Computed values

Crystal  Space group  Case  Method  Remark  Result
amorphous In-Ga-Zn-O (In:Ga:Zn = 1:3:6)  -  O atom (bonded to 1 Ga and 3 Zn at 1.85 to 2.08 Å), quenched structure 6, no defects  LAK on r²SCAN geometries  such values missed their lab check; a learned potential made the glass  oxygen-17 quadrupolar coupling C_Q -3.86 MHz
substitutional S–V_Al pair diffusion along the Σ3 (111)[1$\bar{1}$0] symmetric tilt grain boundary in CsCl-type RuAl  -  -  PBEsol  not checked against measurements; a path might leave an antisite behind; the defect's lowest form includes an antisite, and might come apart; not relaxed in its magnetic state; a lower path may exist  lowest activation energy for migration along the boundary minus that in the bulk -1.05 eV; migration barrier in the easiest direction minus the bulk's, plus the segregation energy -2.67 eV
silicon-I  -  pair made of a substitutional Ga dopant and a substitutional Se dopant, lowest formation energy configuration for each q  r2SCAN  -  elastic dipole P at charge +1, Fermi level at the valence band maximum, with P$_{ij}$ = P δ$_{ij}$ (positive for expansion of the host) 4.8 eV
SiC (silicon carbide)  No. 186  Ta_Si at the C core of the vacancy-type Frank partial, 4H polytype, b = 1/4[0001], line direction ⟨11-20⟩, fault plane (0001), lowest-energy core found, one defect every 12.3 Å along the line  HSE06 on r²SCAN geometries  the same calculation in r2SCAN missed its lab check in Si  binding energy to the dislocation (positive = attractive) at a Fermi level 0.74 eV above the VBM 1.96 eV; binding energy to the dislocation (positive = attractive) at a Fermi level 2.27 eV above the VBM 2.47 eV
a-In-Ga-O (cation ratio In:Ga = 1:5)  -  O atom (bonded to 3 Ga at 1.83 to 2.04 Å) (the lower in coupling of 2 such), quenched structure 3, no defects  r²SCAN with semicore states  such values missed their lab check; a learned potential made the glass  oxygen-17 quadrupolar coupling C_Q 5.52 MHz
reaction Rh(acac)(cod)* → Rh(cod)* + acac* on Rh(111) precovered with 23.5 B per nm²  -  1.57 nm² cell, acac: acetylacetonate, cod: 1,5-cyclooctadiene  r²SCAN+rVV10//rev-vdW-DF2  the same calculation in rev-vdW-DF2 missed its lab check on clean surfaces' barriers; the layer has a lower arrangement that the search missed; the barrier may be far too high, as the path may not begin at the reactant's lowest pose; the saddle has no imaginary mode on a rigid slab; the surface itself rearranges; the search may have missed a lower arrangement of the layer; DFT didn't follow the whole path; the saddle is mainly another motion than the bond's breaking; the slab's lower magnetic state isn't used; it binds differently on the clean surface; the clean surface's value is doubtful  transition-state destabilization relative to the clean surface, both energies referenced to the gas (positive = less stable) 0.67 eV
a-In-Ga-O (cation ratio In:Ga = 2:1)  -  In atom (with a share of the trapped electrons; neighbours O at 2.19, 2.19, 2.20 and 2.23 Å; nearest metal In at 2.77 Å; 4.04 Å from the defect) at interstitial H (charge -1; as a hydroxyl; nearest metals Ga at 2.4 Å, In at 2.7 Å, In at 2.8 Å, Ga at 2.8 Å and In at 3.0 Å)  r2SCAN  not checked against measurements; a learned potential made the glass; it may ionize in a larger cell; metals trap two of the electrons, and in HSE06 such forms are almost never as stable as charge +1; without the cell's charged background, about 0.2 eV higher per unit of positive charge; with the core hole its sign may differ  initial-state chemical shift of the In 1s binding energy from its mean in the defect-free film 0.14 eV; initial-state In 1s core-level binding energy shift relative to the same atom in the defect-free structure 0.18 eV
the reaction HCO* → CH* + O* on Al/Cu-terminated η2-CuAl(001) (axes b < c < a)  -  -  rev-vdW-DF2  -  breaking C-O bond distance at the TS 2.27 Å; absolute value of the transition-state imaginary frequency, frozen slab 220 cm^-1; net atomic Bader charges summed over the adsorbate in the transition state -2.39 e; change in forward activation energy on including zero-point energy -0.06 eV
F adsorbed on clean GaAs(110), coverage 13.3 nm⁻²  -  removal of one surface atom as GaF3(g), A = 1.35 nm² per surface cell  r²SCAN+rVV10  not checked against measurements; a rebuilt layer, which a real surface needn't reach; an upper bound  minimum removal energy over the sites sampled, any ligands coming from the surface 2.47 eV
AlBr on the Al-terminated (110) surface of D0₂₃ ZrAl$_3$  -  -  optB88-vdW//rev-vdW-DF2  the same calculation in rev-vdW-DF2 missed its lab check on binding energies; some starts fell apart, so it may be short-lived  harmonic ΔG$_{ads}$ at 200 °C, 10 Pa -0.63 eV; harmonic ΔG$_{ads}$ at 300 °C, 10 Pa -0.39 eV; harmonic ΔG$_{ads}$ at 400 °C, 10 Pa -0.16 eV
am-Ga$_2$O$_3$  -  Ga atom (bonded to 4 O; 3.96 Å from the defect) at an O vacancy holding two H (charge 0; as two H on metals; the missing O was bonded to 3 Ga; nearest metals Ga at 1.8 Å, Ga at 1.9 Å, Ga at 2.0 Å, Ga at 2.8 Å and Ga at 3.2 Å)  HSE06 on r²SCAN geometries  such values missed their lab check; a learned potential made the glass; the sign means little, as η is near 1  ⁷¹Ga QCC (C_Q) -9.1 MHz
surface reaction Hf(NH$_2$)I$_4$_ads → Hf(NH$_2$)I$_3$_ads + I_ads on HfN(100), Hf/N termination  -  -  harmonic transition-state theory on RPBE//rev-vdW-DF2  -  log10 of the forward rate coefficient in s⁻¹ at 200 °C 9.6; log10 of the forward rate coefficient in s⁻¹ at 300 °C 10.1; log10 of the forward rate coefficient in s⁻¹ at 400 °C 10.5; log10 of the reverse reaction rate per site in s⁻¹ at unit coverages and 300 °C 2.3
missing nitrogen atom with 2 added hydrogen atoms near the interface of Si$_3$N$_4$ with the polar faces of Al$_{0.25}$Ga$_{0.75}$N  -  in Al$_{0.25}$Ga$_{0.75}$N, 1.4 Å from the metal-polar Al$_{0.25}$Ga$_{0.75}$N(0001)/Si$_3$N$_4$ interface (no. 1)  r2SCAN  one site in one model; a metastable level in HSE06; its depth differs with its charge; the same calculation in HSE06 missed its lab check  ε(0/-1) − E$_{VBM}$, Al$_{0.25}$Ga$_{0.75}$N 2.75 eV
the gas-phase oxidative addition Ru(acac)2(CO) + N2H4 → Ru(acac)2(NH2)2(CO)  -  acac: acetylacetonate  transition-state theory with Eckart tunneling on r²SCAN-D4//ωB97X-D3(BJ)  the same calculation in ωB97M-V missed its lab check on rates; spin-contaminated; may be far slower at low pressure; the pair may be trapped as a complex  common logarithm of the high-pressure limiting rate coefficient in cm³ molecule⁻¹ s⁻¹ at 100 °C -23.9; common logarithm of the high-pressure limiting rate coefficient in cm³ molecule⁻¹ s⁻¹ at 200 °C -21.8; common logarithm of the high-pressure limiting rate coefficient in cm³ molecule⁻¹ s⁻¹ at 300 °C -20.5; common logarithm of the high-pressure limiting rate coefficient in cm³ molecule⁻¹ s⁻¹ at 400 °C -19.5
polar orthorhombic HfO$_2$ (space group 29) with cation-site Lu at 6.25% and compensating O vacancies on 1.56% of the O sublattice  -  (111) film, -2% biaxial strain, Hf$_{30}$Lu$_2$O$_{63}$ SQS cell, single domain, axis 1 = long axis, axis 3 ∥ P (fluorite reference)  LDA  not checked against measurements  substrate-clamped piezoelectric constant d$_{33}$,f in the out-of-plane direction -2.23 pm/V
Ir interstitial in a-Si$_4$O$_5$N$_2$  -  in the +2 charge state, mean over the most stable site of each cell  r2SCAN  a learned potential made the glass  Bader partial charge of iridium 0.61 e; net spin magnetization 1 Bohr magnetons
SiO$_2$ (amorphous, dried, strained and exposed Si, free OH: 1.4/nm²)  -  C atom (bonded to 3 H and C; 1.1 Å above the adsorbate-free surface's top heavy atom; one of 2 alike) of intact adsorbed SiH2(NEt2)2, adsorption density 0.69 nm⁻²  r²SCAN on r²SCAN+rVV10 geometries  one small patch, and a learned potential made the glass; the surface is metastable, as it has a lower form; at best metastable, as a reacted form is lower  net Bader charge of the carbon atom in the ground state -0.07 e; atoms-in-molecules (AIM) charge on C with the core vacancy present and its charge counted -1.11 e; Bader electron gain ΔN of the adsorbate in response to core ionization (overestimates the transferred charge) 0.05
dissociation of adsorbed SiH$_2$(CH$_3$)$_2$ into adsorbed SiH(CH$_3$)$_2$ and H on W(110)  -  -  harmonic transition-state theory on RPBE//rev-vdW-DF2  it probably has a faster way to split  log10 of the forward rate coefficient in s⁻¹ at 200 °C 12.5; log10 of the forward rate coefficient in s⁻¹ at 300 °C 12.6; log10 of the forward rate coefficient in s⁻¹ at 400 °C 12.6; log10 of the reverse reaction rate per site in s⁻¹ at unit coverages and 300 °C 10.5; log10 of the fraction of gas-phase collisions with the surface that lead to reaction at 300 °C 0.0
SiCl$_4$* → SiCl$_3$* + Cl* on Si-terminated tetragonal WSi$_2$(112) with 4.8 Cl/nm² preadsorbed  -  lateral cell area: 1.24 nm²  RPBE//rev-vdW-DF2  the surface itself rearranges; the layer rearranges into a higher form than its reference, and a lower one may exist; the barrier may be too high, as the path starts above the reactants' lowest state  reverse activation barrier from the separately adsorbed products 1.69 eV
breaking of the In-N bond in a cluster model of InN, InCl$_2$(H$_2$O)-NHIn(OH)$_2$(H$_2$O), on reaction with H$_3$PO$_4$ in the aqueous phase  -  pathway with the entering group first bound to the metal, at 1 M etchant with 3 more explicit waters  B3LYP-D4/C-PCM  this method missed its lab check; the metal has fewer neighbors than in many solids, so may react far more easily than its film; the metal may hold too few waters; ωB97M-V's barriers on metals are below measured ones; forms with a further bridge, which can be much lower, were left out  rise in G at 25 °C evaluated between the same two points as the ωB97M-V barrier 76.6 kJ/mol
ordered Mg$_{0.25}$Zn$_{0.75}$Se  No. 215  Co in an interstitial position, alloy with ordered site occupancies, growth conditions best suited to forming the defect, μ_Co − μ_Co(elemental) = 0 eV  r²SCAN with HSE06 band edges  a lower state may be missing; not checked against measurements  formation energy E$_f$ of the defect with charge +2 for a Fermi level at the top of the valence band -0.35 eV; formation energy E$_f$ of the defect with charge +1 for a Fermi level at the top of the valence band 0.35 eV; formation energy E$_f$ of the defect with charge 0 for a Fermi level at the top of the valence band 2.88 eV; formation energy E$_f$ of the defect with charge -1 for a Fermi level at the top of the valence band 5.96 eV; formation energy for E$_F$ in the middle of the band gap 1.67 eV
OH adsorbed on the Mo(321) surface precovered with 3.0 × 10^14 (CH$_3$)$_3$CN/cm²  -  lateral cell area: 1.67 nm²  rev-vdW-DF2  the layer has a lower arrangement that the search missed; the search may have missed a lower arrangement of the layer  shortest O-Mo distance (adsorbate O, surface Mo) 2.05 Å; d(O–H) in the adsorbate 0.97 Å
product complex of the gas-phase protolysis Ru(Me-amd)2(CO)2 + CH3CH(CH3)OH → Ru(CH3CH(CH3)O)(Me-amd)(CO)2 + HMe-amd  -  singlet; HMe-amd: N,N'-dimethylacetamidine, Me-amd: N,N'-dimethylacetamidinate  ωB97X-D3(BJ)  -  d(H–N) for the bond formed by the reaction 1.05 Å; Mayer bond order of the H–N bond formed in the reaction 0.83
Mo$_2$C (dimolybdenum carbide)  No. 60  one S atom captured by the C monovacancy  r2SCAN  not checked against measurements; the lowest interstitial has a host atom off its site, which may take a high barrier to reach; in the undisturbed crystal it would dissolve less, bind to vacancies more strongly and perhaps move faster  base-10 logarithm of the number of vacancies per host atom needed to bind half of the sulfur atoms at 100 °C -27.6; base-10 logarithm of the number of vacancies per host atom needed to bind half of the sulfur atoms at 400 °C -15.2; base-10 logarithm of the number of vacancies per host atom needed to bind half of the sulfur atoms at 800 °C -9.4